First-principles data

## HfTaIn4 in P4/mmm, +1% biaxial strain in the (001) plane
rev-vdW-DF2 results
volume: 22.9 A^3/atom

## Mn6SiGe2 in P-62m
DFT (r2SCAN) results
ΔE_f: -0.27 eV/atom